Within HSE06+D3, a freestanding sheet of Nb2Mo2O11 (R-3m) (2 monolayers) (remark: doubtful) is found to have a hole effective mass (harmonic mean over directions) of 1.422 m_0.
Pb5SSe3Te (I4mm) was studied in BLYP, where its hole effective mass (harmonic mean over directions) equals 0.328 m_0.
Within r2SCAN, Nb2SnO6 (C2/m) is found to have a hole effective mass (harmonic mean over directions) of 1.780 m_0.
Li4SnPbI8 (P-1) was studied in PBEsol (remark: doubtful), where its hole effective mass (harmonic mean over directions) equals 0.549 m_0.
Within PBEsol, SnGe2Se2Te (Cmc21) is found to have a hole effective mass (harmonic mean over directions) of 0.075 m_0, a GH of 19.88 GPa, an E_Hill of 49.70 GPa, a ν_VRH of 0.250 and a longitudinal wave velocity of the polycrystalline aggregate of 3.218 km s⁻¹.
Within LDA, MgZnGa4Se6Te2 (C2) is found to have a hole effective mass (harmonic mean over directions) of 0.278 m_0 and an E_mix (ref. MgGa2Se3Te and ZnGa2Se3Te, both C2) of 15.75 meV/atom.
Within LDA, CsKNaP (P-3m1) (remark: doubtful) is found to have a hole effective mass (harmonic mean over directions) of 2.734 m_0.
BaMgS2O8 (R-3) was studied in v2-sregTM, where its hole effective mass (harmonic mean over directions) equals 2.790 m_0.
Ga2Al2B2AsP5 (C2) was studied in r2SCAN, where its hole effective mass (harmonic mean over directions) equals 0.276 m_0 and its E_mix (ref. GaAlBP3 and GaAlBAs3, both Imm2) equals 11.04 meV/atom.
CrGe2F6 (P-1) was studied in HISS (remark: doubtful), where its hole effective mass (harmonic mean over directions) equals 3.977 m_0.
Within WC, AlBiV2O8 (P-1) (remark: doubtful) is found to have a hole effective mass (harmonic mean over directions) of 1.340 m_0.
Within PBEsol, Rb2BaCd2Se3S (Cm) (remark: doubtful) is found to have a hole effective mass (harmonic mean over directions) of 0.917 m_0.
K4Ba4Hg4Bi3Sb (P-43m) was studied in r²SCAN+D3(BJ), where its hole effective mass (harmonic mean over directions) equals 0.311 m_0.
Within r2SCAN, Ga5P3As2 (Imm2) is found to have a hole effective mass (harmonic mean over directions) of 0.208 m_0.
Ca5MgTe5S (Cm) was studied in r2SCAN, where its hole effective mass (harmonic mean over directions) equals 0.438 m_0 and its E_mix (ref. Ca5MgS6 and Ca5MgTe6, both C2/m) equals 32.56 meV/atom.
A sheet of In2Ga4Te5Se (Cm) (2 layers) was studied in LDA, where its hole effective mass (harmonic mean over directions) equals 0.664 m_0.
CsKLi2Cd2O4 (Cm) was studied in vdW-DF-C09 (remark: doubtful), where its hole effective mass (harmonic mean over directions) equals 2.133 m_0.
Within r²SCAN+D3(BJ), TeAsCl (Cmc21) is found to have a hole effective mass (harmonic mean over directions) of 0.769 m_0.
SrMgO2 (P3121) was studied in PBEsol, where its hole effective mass (harmonic mean over directions) equals 3.228 m_0, its GH equals 38.94 GPa, its E_Hill equals 102.4 GPa, its C11 equals 154.0 GPa, its C12 equals 78.91 GPa and its C13 equals 56.62 GPa.
Within PBEsol, Mg4SiGe3P2As6 (P1) is found to have a hole effective mass (harmonic mean over directions) of 0.201 m_0 and an E_mix (ref. Mg2Si2PAs3 and Mg2Ge2PAs3, both C2) of 0.326 meV/atom.
ScGaO3 (P63cm) was studied in r2SCAN, where its hole effective mass (harmonic mean over directions) equals 2.167 m_0.
CaMo2O6 (C2/m) was studied in mBEEF, where its hole effective mass (harmonic mean over directions) equals 2.176 m_0 and its max. atomic spin moment ms equals 0.864 μB.
Hf2TiO6 (P42/mnm) was studied in HLE17, where its hole effective mass (harmonic mean over directions) equals 2.476 m_0.
Within rVV10, a freestanding sheet of titanium trisulfide (Cmcm) (1L) is found to have a hole effective mass (harmonic mean over directions) of 0.483 m_0.